We ran WC on an O-for-N substitution (site 2 of 2) in WHfN [P31m, #157] (1 out of 9) (remark: doubtful: it includes the strain energy of another functional's geometry) and found that its substitution energy is 0.18 eV.
We ran DFT (PBEsol) on a Pd-for-Ru substitution (next to 6 Pt and 6 Ru) in PtRu2 [R32, #155] (1 out of 16) and found that its substitution energy is 0.50 eV.
We ran DFT (r2SCAN) on a Nb-for-Ta substitution in PbTa3 [Pm-3n, #223] (1 out of 24) and found that its substitution energy is -0.26 eV.
We ran PET-OMat-S (machine-learned potential) on a Zr-for-Sc substitution in ScNa3Cl6 [P2_1/c, #14] (1 out of 4) and found that its substitution energy is 1.55 eV.
We ran DFT (PBE) on In substituting for Zn in ZnCr2S4 [I41/amd] (1 in 4) and found that its substitution energy is 0.94 eV.
When a Pb-for-Mg substitution in MgLi2 [Cmcm, #63] (1 out of 12) is calculated with DFT (PBE), the substitution energy is -1.13 eV.
We ran RPBE on a Cu-for-Ge substitution (site 4 of 4) in ordered GeS0.5Te0.5 [Cm, #8] (1 out of 16) (remark: doubtful: it includes the strain energy of another functional's geometry) and found that its substitution energy is 0.39 eV.
When a Cd-for-In substitution in ordered In0.25Ga0.75Te [P3m1, #156] (1 out of 4) is calculated with DFT (LDA) (remark: doubtful: it includes the strain energy of another functional's geometry), the substitution energy is 0.58 eV.
When a Sn-for-Al substitution in AlGa2N2As [P3m1, #156] (1 out of 4) is calculated with PET-MAD-S 1.6 (machine-learned potential), the substitution energy is 3.72 eV.
We ran DFT (r2SCAN) on a Sb-for-Te substitution in TiSeTe [P-6m2, #187] (1 out of 8) (remark: doubtful: it includes the strain energy of another functional's geometry) and found that its substitution energy is 1.41 eV.
When La substituting for Y in YRu2Si2 [I4/mmm] (1 in 5) is calculated with WC (remark: doubtful: it includes the strain energy of another functional's geometry), the substitution energy is 0.33 eV.
When a Se-for-As substitution in InAlAsBi [R3m, #160] (1 out of 7) is calculated with r2SCAN+SOC (remark: doubtful: it includes the strain energy of another functional's geometry), the substitution energy is 0.17 eV.
When Al substituting for Cd in MgCdZn3O5 [R3m] (1 in 4) is calculated with DFT (PBE), the substitution energy is -4.44 eV.
When Cu substituting for Au in B2 MgAu [Pm-3m] (1 in 16) is calculated with PET-OMat-S (machine-learned potential), the substitution energy is 1.05 eV.
When a Ti-for-Fe substitution in rhombohedral FeBiO3 [R3c, #161] (1 out of 6) is calculated with DFT (PBE), the substitution energy is -4.62 eV.
We ran DFT (PBEsol) on an As-for-S substitution (next to 2 Hg and 2 Mn) in Hg2MnS3 [I-4m2, #119] (1 out of 12) and found that its substitution energy is 1.43 eV.
We ran r2SCAN+rVV10 on a Ga-for-Zn substitution in Al5Zn2 [C2/m, #12] (1 out of 10) (remark: doubtful: it includes the strain energy of another functional's geometry) and found that its substitution energy is 0.07 eV.
We ran PET-MAD-S 1.6 (machine-learned potential) on Sc substituting for Ti in TiTaAl6 [Cmmm] (1 in 4) and found that its substitution energy is 0.39 eV.
When an As-for-Se substitution in NaKSe [F-43m, #216] (1 out of 8) is calculated with DFT (r2SCAN), the substitution energy is 3.17 eV.
We ran PBE+D3(BJ) on Y substituting for Ta in TaMoS4 [P-6m2] (1 in 4) and found that its substitution energy is 0.69 eV.
We ran PET-OMat-S (machine-learned potential) on a Ge-for-Si substitution in SiO2 [I-4, #82] (1 out of 12) and found that its substitution energy is 3.69 eV.
We ran PET-MAD-S 1.6 (machine-learned potential) on a P-for-N substitution (site 2 of 3) in NbTiHfN3 [C2, #5] (1 out of 15) and found that its substitution energy is 3.07 eV.
We ran MACE-MPA-0 (machine-learned potential) on an O-for-N substitution (site 2 of 4) in α-Si3N4 [P31c, #159] (1 out of 16) and found that its substitution energy is -1.60 eV.
We ran SevenNet-l3i5 (machine-learned potential) on an As-for-C substitution (site 1 of 3) in 6H-SiC (1 out of 24) and found that its substitution energy is 2.44 eV.